Calculated properties

optB88-vdW run on ordered Cu3Al0.5Ga0.5 [Pmm2] finished: formation energy per atom = -0.14 eV atom⁻¹
DFT-PBEsol run on MoFe [P4/mmm] (remark: doubtful: it includes the strain energy of another functional's geometry) finished: formation energy per atom = 0.17 eV atom⁻¹